Within RPBE, the ordered HgTe₀.₂S₀.₈(11-20) surface [P3m1] (remark: relaxed again to a volume 10% larger than its try's) is found to have a DFT-RPBE adsorption energy E_ads of H of 0.87 eV.